DFT results

compound, space group, functional, average volume per atom [Å³ per atom]
Sr₂InBi₅, I4/mmm, DFT (r2SCAN), 31.9
Ge₇S₅Se₂, R-3m, DFT (r2SCAN), 20.3